Pb_W in free-standing monolayer 2H-WSe₂ | HSE (remark: a lower bound, as the guest's own compounds aren't counted; not checked against measurements) | E_form of the neutral defect, W-rich, Pb reference: fcc bulk 5.75 eV | E_form of the neutral defect, Se-rich, Pb reference: fcc bulk 3.80 eV
the reaction Hf(N(CH3)2)2(NH3)* → Hf(N(CH3)2)2* + NH3* on Hf/N-terminated HfN(100) | harmonic transition-state theory on r2SCAN+rVV10//rev-vdW-DF2 (remark: the same calculation in rev-vdW-DF2 missed its lab check on barriers; only an estimate, as no saddle converged) | log10 k_fwd (s⁻¹) at 200 °C 2.6 | log10 k_fwd (s⁻¹) at 300 °C 4.5 | log10 k_fwd (s⁻¹) at 400 °C 5.8 | log10 of the backward rate constant in site⁻¹ s⁻¹ at 300 °C and unit coverages 4.1
β-Si₃N₄, Mg_Si-Si_N complex, 3-coordinate N site, mean N–Si bond length 1.73 Å, spin-only moments 1 μB (charge +2) and 0 μB (charge +1), charge +2 in a higher-lying local minimum | HSE06 + one-dimensional multiphonon theory (remark: depends on where the coupling is taken; such values missed their lab check badly, and real capture can be far faster) | σ_p(T = 300 K) for direct multiphonon capture of a hole at a defect of charge +1 3e-19 cm² | σ_p(T = 150 K) for direct multiphonon capture of a hole at a defect of charge +1 2e-20 cm² | σ_p(T = 450 K) for direct multiphonon capture of a hole at a defect of charge +1 1.1e-18 cm² | nonradiative hole capture coefficient at room temperature, direct multiphonon emission, for a centre initially in charge state +1 3.5e-12 cm³/s | E_a(σ_p) near 300 K, q = +1 before capture 0.09 eV
Si, Ga_Si-Ga_Si complex, total spin moment of 1 μB in the -1 charge state and 0 μB in the -2 charge state | HSE (remark: the pair isn't bound at some charges; such values missed their lab check) | full width at half maximum of the emission band at 0 K for hole capture at charge -2 0.16 eV
gaseous AsH2(NCO), name: (isocyanato)arsine | binary-encounter-Bethe (BEB) theory on G0W0 levels//ωB97X-D3(BJ) (remark: not checked against measurements) | total EI cross section (12 eV) 0.307 Å² | total EI cross section (15 eV) 1.16 Å² | total EI cross section (20 eV) 3.11 Å² | total EI cross section (30 eV) 6.03 Å² | total EI cross section (50 eV) 8.50 Å² | total EI cross section (70 eV) 9.09 Å²
GaN, Ta_Ga center, charge +1, spin 1/2, about Cs symmetry, nucleus: Ga with 4 N at 1.93 to 1.97 Å, 3.19 Å from the atom with the most spin | DD-PBE0 on HSE06 geometries | ⁶⁹Ga quadrupole coupling constant 11.8 MHz | local spin population from Voronoi analysis 0.014 electrons
the first transition state in the aqueous cleavage of the Ge-Si bond of GeH(SiH3)2-SiH3 (a cluster model of SiGe) by HF with H3O⁺, 3 further explicit waters, etchant at 1 mol/L, its parts already together, dissociative path; at this point: Ge-Si breaks and 2 H transfers | B3LYP-D4/C-PCM | Ge–Si(leaving group) distance 2.664 Å | magnitude of the unstable-mode frequency 1054 cm^-1
monoclinic HfO₂, Ta_Hf-Zr_Hf complex, charge -1, spin 1, about C1 symmetry, nucleus: Zr with 7 O at 2.06 to 2.29 Å, part of the defect, 3.33 Å from the atom with the most spin | PBEsol on HSE06 geometries | local spin population from Voronoi analysis 0.097 electrons
alpha-Ga₂O₃ [R-3c, no. 167], Fe_Ga center, charge state +2, 3 unpaired electrons, free-carrier scattering neglected, defect concentration 1 × 10²⁰ cm⁻³, directionally averaged | r2SCAN + T-matrix and Boltzmann transport (remark: this method missed its lab check on dopants that give free carriers; the defect's scattering is probably a little low; leaves out scattering by the defect's spin or reorientation) | thermal conductivity (lattice part, 200 K) 23.9 W m-1 K-1 | thermal conductivity (lattice part, 400 K) 10.9 W m-1 K-1 | thermal conductivity (lattice part, 600 K) 7.22 W m-1 K-1
the reaction Mo(CH2CHCH2)Cp(CO)2* + O* → Mo(CH2CHCH2)Cp(CO)* + CO2* on Mo(111) | optB88-vdW//rev-vdW-DF2 (remark: this method puts whole depositions too far uphill; an adsorbate's ring lies on the surface, and has nearly left its metal) | ΔE_r (each adsorbed species calculated separately) 0.11 eV
interface-adjacent H interstitial in the Al₂O₃/In₀.₅Ga₀.₅As(110) heterostructure, 0.2 Å into the amorphous Al2O3 from interface 2, the lower (110) face of In0.5Ga0.5As against Al2O3, bonded to 1 As at charge +1, bonded to 1 Al + 1 Ga at charge -1 | HSE (remark: one site in one model) | net spin polarization N↑ − N↓ in charge state +1 0.00 Bohr magnetons | shortest bond distance from the H atom, to a neighbouring As, charge state +1 1.510 Å | intrinsic atomic orbital (IAO) partial charge of H in charge state +1 -0.03 e
amorphous indium zinc oxide with an atomic In:Zn ratio of 2:1, In atom (bonded to 5 O; 3.03 Å from the defect) at interstitial H (charge +1; as a hydroxyl; nearest metals In at 2.6 Å, In at 2.6 Å, In at 2.7 Å, Zn at 2.8 Å and Zn at 2.9 Å) | LAK on r2SCAN geometries (remark: such values missed their lab check, which had only other elements; a learned potential made the glass) | ¹¹⁵In quadrupole coupling C_Q (eQV_zz/h) 92 MHz
adsorbed BH₂ on Rh(111) bearing 1.3 preadsorbed 1,1,1,5,5,5-hexafluoroacetylacetonate (hfac) groups per nm², 1.57 nm² cell, hfac: hexafluoroacetylacetonate | rev-vdW-DF2 (remark: this method missed its lab check on clean surfaces) | formation energy with BH₃(g) and H₂(g) as reference states -2.28 eV
amorphous SiOCN with 11% H (modelled as Si40O40N18C10H14), reaction Si-C + CH3OH → Si-OCH3 + H-C of one molecule with one Si-C bond, at one 1.88 Å bond picked as typical, with the attacked Si bonded to 2 O, 1 N and 1 C, and the leaving C to 2 H and 2 Si at angles of 106°, 106° and 129° to the bond | PBE0-D3(BJ) on r2SCAN+rVV10 geometries (remark: barely checked against measurements; the glass is a bond-switching model; probably about 0.2 eV too low, to judge by coupled cluster on molecules) | barrier height ΔE‡ relative to the infinitely separated molecule and glass 1.96 eV | activation barrier ΔE‡ referenced to the molecule's most stable precursor state at the bond 1.90 eV
amorphous indium zinc oxide with an atomic In:Zn ratio of 1:3, Zn atom (bonded to 4 O; 2.32 Å from the defect) at interstitial H (charge +1; as a hydroxyl; nearest metals Zn at 2.3 Å, Zn at 2.4 Å, In at 2.6 Å, In at 2.8 Å and In at 2.9 Å) | r²SCAN (remark: such values missed their lab check; a learned potential made the glass) | electric quadrupole interaction constant C_Q(⁶⁷Zn) 17.3 MHz | EFG asymmetry parameter η 0.29
alpha-quartz SiO₂ [P3₂21, no. 154], Ge_Si-Cuᵢ complex, charge 0, spin 1/2, about C1 symmetry, nucleus: Cu with 2 O at 1.93 to 1.98 Å and 1 Ge at 2.33 Å, part of the defect and with the most spin | HSE (remark: this charge is never the stable one) | local spin population from Voronoi analysis 0.299 electrons | l = 0 projected spin population in the atom's PAW sphere 0.010 electrons | l = 1 component of the spin population in the atom's PAW sphere 0.021 electrons | d-orbital spin population in the atom's PAW sphere 0.196 electrons